Simulation summary

According to DFT (r2SCAN), AlAs (F-43m) with a substitutional magnesium concentration of 1.4×10²¹ cm⁻³ (6.25% of the aluminum sublattice) (periodic array of neutral dopants, at the undoped r2SCAN lattice) (remark: the same calculation in HSE06 missed its lab check) has a change from spin-orbit coupling in the optical effective mass (undoped host with as many holes in rigid bands) of 22 %.

At the DFT (r2SCAN) level, AlP (F-43m) with a substitutional tellurium concentration of 1.5×10²¹ cm⁻³ (6.25% of the phosphorus sublattice) (periodic array of neutral dopants, at the undoped r2SCAN lattice) (remark: the same calculation in HSE06 missed its lab check) shows a change from spin-orbit coupling in the optical effective mass (undoped host with as many electrons in rigid bands) of 0.0 %.

According to DFT (r2SCAN), GaSb (space group F-43m) doped with 2.7×10²⁰ cm⁻³ S occupying 1.56% of the Sb sublattice (periodic array of neutral dopants, at the undoped r2SCAN+rVV10 lattice) (remark: the same calculation in HSE06 missed its lab check) has a change from spin-orbit coupling in the optical effective mass (undoped host with as many electrons in rigid bands) of 1 %.